Calculated properties

silicon-II / SCAN (remark: without LO-TO splitting) / highest zone-center phonon frequency 342 cm-1; vs measured: Si (diamond, Fd-3m): highest zone-centre phonon = 519.5 cm⁻¹ (Raman)
bromargyrite (silver bromide) / optB88-vdW / bulk modulus 42 GPa; vs measured: bulk modulus = 40.6 GPa